Simulation summary

Calculations on tetragonal ScAgSn2 (P4/mmm, no. 123) with r²SCAN+rVV10 (remark: doubtful) yield an avg. Fermi velocity vF of 6.117 10⁵ m/s.
With DFT-PBEsol, we obtain for tetragonal Ba2CaAl (P4mm, no. 99) (remark: without LO-TO splitting) a highest-frequency Γ mode without LO–TO splitting of 202 1/cm.
Calculations on triclinic MnPtO4 (P-1, no. 2) with rVV10 yield a largest local spin magnetic moment μ_spin of 2.563 μ_B.
With optB88-vdW, we obtain for orthorhombic GeSiC (Imm2, no. 44) a cell volume per atom of 14.7 Å3/atom.
With DFT-PBEsol, we obtain for Nb3Mo (C2/m) a unit-cell parameter a of 5.571 Å, a length of lattice vector b of 9.201 Å, a c-axis length of 3.219 Å, a mass density of 9.206 g cm⁻³, an average nearest-neighbor distance of 2.757 Å and a mean nearest-neighbour (NN) distance of niobium for a coordination number of 8 of 2.811 Å.
With HSE06+BSE, we obtain for monoclinic YInGe2O7 (C2, no. 5) (+2% biaxial strain in the (001) plane) a BSE refractive index at 589 nm of 1.959.
With SevenNet-0 (machine-learned potential), we obtain for MnFe2S4 (C2/m) a ΔHf of -0.55 eV per atom.
When Mn3Ir (phase not stated) is measured, the ordered moment is 2.6 μB (for Mn). With DFT-PBEsol, we obtain for cubic Mn3Ir (Pm-3m, no. 221) a density of electronic states g(E) within roughly 0.2 eV on either side of the Fermi level of 1.407 states/eV per atom, an avg. Fermi velocity vF of 3.512 10⁵ m/s, a spin polarization P close to the Fermi level of 7.73 % and a largest local spin magnetic moment μ_spin of 0.417 μ_B.
Calculations on Ba3Cd3SbAs2H3 (R3) with DFT-r2SCAN yield a cell volume per atom of 24.2 Å3/atom.
Calculations on Ga3Al3N2As4 (P3m1) with MACE-MPA-0 (machine-learned potential) yield a ΔHf of -0.26 eV per atom.
Calculations on Mo2TaNbC4 (Pmm2) with DFT-PBEsol (remark: without LO-TO splitting) yield a highest-frequency Γ mode without LO–TO splitting of 668 1/cm.
With r²SCAN+D3(BJ), we obtain for hexagonal AsTeCl (P6_3mc, no. 186) (remark: without LO-TO splitting) a highest-frequency Γ mode without LO–TO splitting of 265 1/cm.